{"formula": "PaNiAg4", "sg": "F-43m", "xc": "r²SCAN", "formation energy per atom [eV per atom]": 0.27}
{"formula": "Be4Ni3Al5O16", "sg": "C2/m", "case": "(10-1) surface", "xc": "r²SCAN", "surface energy [J m-2]": 1.63}
{"formula": "BaCuRuO5", "sg": "P42/mmc", "xc": "HSE06", "theoretical Eg^dir [eV]": 2.26}
{"formula": "Co3MnSe4", "sg": "I-42m", "xc": "r2SCAN+rVV10", "formation energy per atom [eV per atom]": -0.42}
{"formula": "CuO", "sg": "R-3c", "xc": "r2SCAN+U", "theoretical Eg^dir [eV]": 1.37}
{"formula": "Y3AlSb4", "sg": "Pmn2_1", "xc": "r2SCAN+rVV10", "crystal density [g/cm^3]": 5.48, "energy relative to competing phases [meV/atom]": 18, "cohesion energy [eV per atom]": 4.59, "DOS at the Fermi level [per eV per atom]": 0.09}
{"formula": "CeNi", "sg": "Fd-3m", "case": "nonmagnetic calculation", "xc": "r²SCAN", "atomic volume [Å³ per atom]": 16.6}
{"formula": "Hg3Cd4Te6I2", "sg": "Cm", "xc": "r2SCAN+rVV10", "elastic shear modulus [GPa]": 10, "Young's modulus (Y) [GPa]": 26}
{"formula": "LiNi3O4", "sg": "Cmmm", "xc": "HSE06", "theoretical Eg^dir [eV]": 2.12, "crystal density [g/cm^3]": 5.86, "energy relative to competing phases [meV/atom]": 15}
{"formula": "Ni2ScRuO6", "sg": "R3", "xc": "r2SCAN+U", "elastic shear modulus [GPa]": 87, "Young's modulus (Y) [GPa]": 228}
{"formula": "LaAlSi2", "sg": "P-6m2", "xc": "r²SCAN", "theoretical band gap Eg [eV]": 0.00}
{"formula": "Ir2WTe6", "sg": "R3m", "xc": "r2SCAN+rVV10", "crystal density [g/cm^3]": 9.79, "energy relative to competing phases [meV/atom]": 76, "cohesion energy [eV per atom]": 4.48, "DOS at the Fermi level [per eV per atom]": 0.38}
{"formula": "Y3Zr2N4", "sg": "P-3m1", "case": "(02-27) surface", "xc": "r2SCAN+rVV10", "E_vac − EF [eV]": 2.43}
{"formula": "Mg3Ti2O6", "sg": "C2/m", "xc": "r2SCAN+U", "formation energy per atom [eV per atom]": -2.93}
{"formula": "LiZn2GaSe4", "sg": "I-42m", "xc": "r2SCAN+rVV10", "atomic volume [Å³ per atom]": 22.6}
{"formula": "TaTcOsGe", "sg": "F-43m", "xc": "r2SCAN+rVV10", "crystal density [g/cm^3]": 15.24, "energy relative to competing phases [meV/atom]": 6, "cohesion energy [eV per atom]": 7.24, "DOS at the Fermi level [per eV per atom]": 0.06}
{"formula": "PdSb2O6", "sg": "P-31m", "xc": "r²SCAN", "crystal density [g/cm^3]": 6.69, "energy relative to competing phases [meV/atom]": 15, "cohesion energy [eV per atom]": 4.13}
{"formula": "Mg3IrO6", "sg": "R-3", "xc": "r²SCAN", "crystal density [g/cm^3]": 5.54, "cohesion energy [eV per atom]": 5.00}
{"formula": "LaTa2NbN6", "sg": "P21/c", "xc": "r²SCAN", "crystal density [g/cm^3]": 8.61, "energy relative to competing phases [meV/atom]": -4}
{"formula": "ZrTi2N4", "sg": "Pnma", "xc": "r²SCAN", "crystal density [g/cm^3]": 5.58, "energy relative to competing phases [meV/atom]": 61, "cohesion energy [eV per atom]": 6.57}
{"formula": "Au2O3Se3S", "sg": "P-1", "xc": "r2SCAN+rVV10", "crystal density [g/cm^3]": 6.77, "energy relative to competing phases [meV/atom]": 110, "cohesion energy [eV per atom]": 3.49}
{"formula": "cesium metaphosphate", "sg": "C222_1", "xc": "r2SCAN0", "formation energy per atom [eV per atom]": -2.47, "experiment": "CsPO3 (phase not stated): formation enthalpy = -296.7 kcal/mol (298 K)"}
{"formula": "TbInSiO5", "sg": "P2_1/c", "xc": "r²SCAN", "formation energy per atom [eV per atom]": -2.97}
{"formula": "Sr3Ti2ReO9", "sg": "P-3m1", "xc": "r2SCAN+U", "elastic shear modulus [GPa]": 110, "Young's modulus (Y) [GPa]": 276}